Calculated properties

We ran DD-PBE0 on HSE06 geometries on interstitial Ru in wurtzite GaN (P63mc) (charge +1, spin 1/2, about Cs symmetry, nucleus: Ga with 4 N at 1.93 to 1.95 Å, 3.93 Å from the atom with the most spin) (remark: this charge is never the stable one) and found that its nuclear quadrupole coupling constant (NQCC) of gallium-69 is -5.61 MHz and its spin density integrated over the atom's Voronoi cell is 0.010 electrons.